Calculated properties

formula  system  functional  remark  b-axis large-signal dielectric constant κ for a ±1 MV/cm field swing  electric-field-induced polarisation at 1 MV/cm along the stiffer of +b and −b [μC/cm2]  stored energy density at 1 MV/cm along the b axis for the stiffer field polarity [J/cm³]  induced polarisation along the b axis at 1 MV/cm (softer polarity) [μC/cm2]  W_st (1 MV/cm, E ∥ b, softer sense) [J/cm³]
(Lu, Ta) co-doped rutile TiO2 with 1 Lu and 1 Ta on Ti sites in 16 formula units  single-domain Cm phase, lowest-energy configuration sampled, clamped at its stress-free lattice, 0 K, parent rutile axes ordered a ≤ b  r2SCAN+rVV10 with PBEsol's Born charges and ε∞  this method missed its lab check; the rutile cell can't hold a distortion that may lower it; functionals disagree on how polar it is; the cell is polar, so this may be a frozen ferroelectric's response; undoped rutile TiO2 comes out much too soft  212  18.35  7.27  19.05  7.80